Simulation summary

According to DFT (PBEsol), Si4Sn3Ge (Pm) has a heat of formation of 0.12 eV/atom.
At the DFT (PBEsol) level, the (11-20) surface of InAlPAs (R3m) (4.1 Å film) shows an electron affinity (EA) of 3.74 eV.
At the r2SCAN meta-GGA level, Ta2Hf2CN3 (P-6m2) shows a near-Fermi-level density of states (DOS, window half-width ≈ 0.4 eV) of 0.295 states/eV per atom.
According to optB88-vdW, a neutral Se vacancy (next to 2 Mo and 1 Ta) in TaWMo2Se8 (Pmm2) (24-atom cell, from the pure elements) (remark: doubtful: it includes the strain energy of another functional's geometry) has an E_form of 2.37 eV.
According to PBEsol+D3(BJ), In2GaAl2As5 (R3m) (remark: doubtful: it includes the strain energy of another functional's geometry) has a heat of formation of -0.25 eV/atom.
At the PET-OMat-S (machine-learned potential) level, HfTi2VO8 (P-1) shows a shear sound speed (polycrystalline) of 4.331 km/s and a Debye temperature from elastic wave velocities of 644.0 K.
According to DFT (PBE), K2LiP (Cmcm) has a mass per unit volume of 1.676 g/cm³, a mean nearest-neighbour (NN) spacing of 2.868 Å, a unit cell dimension a of 9.920 Å, a unit cell dimension b of 7.902 Å, a lattice constant c of 5.871 Å and a mean P–neighbor distance (2 nearest neighbors) of 2.400 Å.
At the PBE0@PBE level, α-Ga2O3 (R-3c) shows a calculated bandgap of 4.68 eV. Measurements on it find a band gap of 5.1 eV (α, corundum).